Calculated properties

compound; space group; functional; result
Y4ScPd5; P4/mmm; DFT-r2SCAN; "Im ε_inter at ħω = 0.5 eV 13; Im ε_inter at ħω = 0.75 eV 5.5; Im ε_inter at ħω = 1 eV 6.0; Im ε_inter at ħω = 1.25 eV 12; Im ε_inter at ħω = 1.5 eV 13; Im ε_inter at ħω = 2 eV 7.1"
Mg2ZnSi; Amm2; DFT-r2SCAN; "Im ε_inter at ħω = 3 eV 22; Im ε_inter at ħω = 5 eV 5.1"
NbRuPt2; P4/mmm; DFT-r2SCAN; "Im ε_inter at ħω = 0.5 eV 26; Im ε_inter at ħω = 0.75 eV 39; Im ε_inter at ħω = 1 eV 45; Im ε_inter at ħω = 1.25 eV 38; Im ε_inter at ħω = 1.5 eV 47; Im ε_inter at ħω = 2 eV 46"
Ti3NS3; P21/m; DFT-r2SCAN; "Im ε_inter at ħω = 0.5 eV 21; Im ε_inter at ħω = 0.75 eV 16; Im ε_inter at ħω = 1 eV 17; Im ε_inter at ħω = 1.25 eV 24; Im ε_inter at ħω = 1.5 eV 18; Im ε_inter at ħω = 2 eV 13"
Ba2In2As2P; C2/m; r²SCAN+rVV10; "Im ε_inter at ħω = 0.5 eV 5.1; Im ε_inter at ħω = 0.75 eV 5.4; Im ε_inter at ħω = 1 eV 7.0; Im ε_inter at ħω = 1.25 eV 5.3; Im ε_inter at ħω = 1.5 eV 3.9; Im ε_inter at ħω = 2 eV 5.5"
LiHfAl6; P4/mmm; DFT-r2SCAN; "Im ε_inter at ħω = 3 eV 22; Im ε_inter at ħω = 5 eV 6.5"
Pt12ZnIn3; P4/mmm; DFT-r2SCAN; "Im ε_inter at ħω = 3 eV 14; Im ε_inter at ħω = 5 eV 6.7"
AgAuZn6; R-3; DFT-r2SCAN; "Im ε_inter at ħω = 3 eV 15; Im ε_inter at ħω = 5 eV 3.0"
Au5In2Al; Cm; DFT-r2SCAN; "Im ε_inter at ħω = 3 eV 8.7; Im ε_inter at ħω = 5 eV 4.3"
Sr2Ga3Ge; Fmmm; DFT-r2SCAN; "Im ε_inter at ħω = 3 eV 13; Im ε_inter at ħω = 5 eV 6.8"
AgAu3Al2; C2/m; DFT-r2SCAN; "Im ε_inter at ħω = 3 eV 11; Im ε_inter at ħω = 5 eV 4.4"
Zr5Ru; P4/mmm; DFT-r2SCAN; "Im ε_inter at ħω = 0.5 eV 110; Im ε_inter at ħω = 0.75 eV 68; Im ε_inter at ħω = 1 eV 41; Im ε_inter at ħω = 1.25 eV 26; Im ε_inter at ħω = 1.5 eV 21; Im ε_inter at ħω = 2 eV 21"
ordered YAu2Ga1.5Al0.5; P-4m2; DFT-r2SCAN; "Im ε_inter at ħω = 0.5 eV 48; Im ε_inter at ħω = 0.75 eV 35; Im ε_inter at ħω = 1 eV 22; Im ε_inter at ħω = 1.25 eV 14; Im ε_inter at ħω = 1.5 eV 18; Im ε_inter at ħω = 2 eV 11"
LaMg2GaSi; I4mm; DFT-r2SCAN; "Im ε_inter at ħω = 0.5 eV 69; Im ε_inter at ħω = 0.75 eV 37; Im ε_inter at ħω = 1 eV 21; Im ε_inter at ħω = 1.25 eV 23; Im ε_inter at ħω = 1.5 eV 19; Im ε_inter at ħω = 2 eV 19"
Ta3NiRu2; Cmmm; DFT-r2SCAN; "Im ε_inter at ħω = 3 eV 21; Im ε_inter at ħω = 5 eV 15"
Y3TaB7; Cmcm; DFT-r2SCAN; "Im ε_inter at ħω = 0.5 eV 46; Im ε_inter at ħω = 0.75 eV 24; Im ε_inter at ħω = 1 eV 21; Im ε_inter at ħω = 1.25 eV 19; Im ε_inter at ħω = 1.5 eV 14; Im ε_inter at ħω = 2 eV 12"
Ca2ScRh5B2; P4/mbm; DFT-r2SCAN; "Im ε_inter at ħω = 3 eV 9.7; Im ε_inter at ħω = 5 eV 9.2"
La4SnPS2; P2/m; r²SCAN+rVV10; "Im ε_inter at ħω = 0.5 eV 7.9; Im ε_inter at ħω = 0.75 eV 6.5; Im ε_inter at ħω = 1 eV 8.8; Im ε_inter at ħω = 1.25 eV 9.3; Im ε_inter at ħω = 1.5 eV 8.9; Im ε_inter at ħω = 2 eV 7.1"
Hf5Ga; Cmmm; DFT-r2SCAN; "Im ε_inter at ħω = 3 eV 15; Im ε_inter at ħω = 5 eV 10"
Mg3Cu4Ge4; Immm; DFT-r2SCAN; "Im ε_inter at ħω = 0.5 eV 40; Im ε_inter at ħω = 0.75 eV 37; Im ε_inter at ħω = 1 eV 34; Im ε_inter at ħω = 1.25 eV 27; Im ε_inter at ħω = 1.5 eV 21; Im ε_inter at ħω = 2 eV 19"
Hf2InAl; P4/mmm; DFT-r2SCAN; "Im ε_inter at ħω = 0.5 eV 28; Im ε_inter at ħω = 0.75 eV 24; Im ε_inter at ħω = 1 eV 14; Im ε_inter at ħω = 1.25 eV 19; Im ε_inter at ħω = 1.5 eV 15; Im ε_inter at ħω = 2 eV 17"
HfRhGa; P-62m; DFT-r2SCAN; "Im ε_inter at ħω = 0.5 eV 60; Im ε_inter at ħω = 0.75 eV 34; Im ε_inter at ħω = 1 eV 23; Im ε_inter at ħω = 1.25 eV 17; Im ε_inter at ħω = 1.5 eV 11; Im ε_inter at ħω = 2 eV 17"
LaIr2P; Cmcm; DFT-r2SCAN; "Im ε_inter at ħω = 0.5 eV 21; Im ε_inter at ħω = 0.75 eV 23; Im ε_inter at ħω = 1 eV 19; Im ε_inter at ħω = 1.25 eV 18; Im ε_inter at ħω = 1.5 eV 21; Im ε_inter at ħω = 2 eV 20"
Ca9In4H; I4/m; DFT-r2SCAN; "Im ε_inter at ħω = 3 eV 5.9; Im ε_inter at ħω = 5 eV 4.1"
Ba3Pd4Sn4; Immm; DFT-r2SCAN; "Im ε_inter at ħω = 0.5 eV 74; Im ε_inter at ħω = 0.75 eV 39; Im ε_inter at ħω = 1 eV 33; Im ε_inter at ħω = 1.25 eV 28; Im ε_inter at ħω = 1.5 eV 16; Im ε_inter at ħω = 2 eV 10"
La2IrPt3Sb4; P-4m2; DFT-r2SCAN; "Im ε_inter at ħω = 3 eV 11; Im ε_inter at ħω = 5 eV 8.7"
Ca2MgPt2In3; Cm; DFT-r2SCAN; "Im ε_inter at ħω = 3 eV 13; Im ε_inter at ħω = 5 eV 3.7"
MgAg3Au4; I4/mmm; DFT-r2SCAN; "Im ε_inter at ħω = 3 eV 5.3; Im ε_inter at ħω = 5 eV 4.5"
CaAg2Ge; P4/nmm; DFT-r2SCAN; "Im ε_inter at ħω = 3 eV 9.0; Im ε_inter at ħω = 5 eV 5.6"
LaCu2Ge2; I4/mmm; DFT-r2SCAN; "Im ε_inter at ħω = 3 eV 14; Im ε_inter at ħω = 5 eV 10"
La4GeAs2S; P2/m; r²SCAN+rVV10; "Im ε_inter at ħω = 0.5 eV 24; Im ε_inter at ħω = 0.75 eV 18; Im ε_inter at ħω = 1 eV 12; Im ε_inter at ħω = 1.25 eV 9.7; Im ε_inter at ħω = 1.5 eV 8.9; Im ε_inter at ħω = 2 eV 7.8"
As3Se2; R-3m; r²SCAN+rVV10; "Im ε_inter at ħω = 0.5 eV 20; Im ε_inter at ħω = 0.75 eV 11; Im ε_inter at ħω = 1 eV 11; Im ε_inter at ħω = 1.25 eV 8.8; Im ε_inter at ħω = 1.5 eV 12; Im ε_inter at ħω = 2 eV 10"